Calculated properties

- H atom in an interstitial position near the boundary between orthorhombic HfO₂(100) and amorphous Al₂O₃, on the a-Al₂O₃ side, 0.2 Å from interface 1, bonds: 1 O at charge +1, 2 Al at charge -1: HSE (remark: one site in one model; a metastable level; the H stays a proton, with its electrons on the stack's own atoms; this method missed its lab check) transition level above valence band of orthorhombic HfO2 (+1/0) 5.42 eV, transition level below conduction band of orthorhombic HfO2 (+1/0) 0.61 eV, transition level above valence band of amorphous Al2O3 (+1/0) 5.07 eV, transition level below conduction band of amorphous Al2O3 (+1/0) 0.36 eV
- reaction 5 TiCpCl3(g) + 7 SiH3N(CH3)2(g) → Ti5Si3(s) + 4 cyclo[CH(SiH3)CHCHCHCH](g) + CpH(g) + 7 CH3NCH2(g) + 15 HCl(g): ωB97M-V with measured sublimation enthalpies and rev-vdW-DF2's formation energy of the solid (remark: this method missed its lab check) reaction enthalpy at 298 K 22.84 eV
- alpha-Al2O3 (R-3c), C on Al's site next to a vacancy of Al, charge +3, C3 symmetry, atom: the defect's C, with 3 O as neighbours: r²SCAN (remark: the ground state's spin is unsure) on-site force constant (stiffest axis, with all other atoms held) 72.7 eV/Å², on-site force constant (middle axis, with all other atoms held) 72.2 eV/Å², on-site force constant (softest axis, with all other atoms held) 22.8 eV/Å²
- InGaZnO₄, O knock-on, layered, Ga/Zn-ordered structure, axes b < a < c, bonded to 3 In and 1 Zn, 182-atom cell at 0 K, kicked along [0.04 1 0.49], 31° from pointing at a bonded neighbour, on a line that passes 1.1 Å from the O atom 2.6 Å ahead, one trajectory after a recoil of 20.6 eV: HSE06 on r2SCAN geometries (remark: not checked against measurements; may be off, as a trajectory didn't conserve energy well) potential energy over the perfect crystal's (at the trajectory's highest frame) 15.54 eV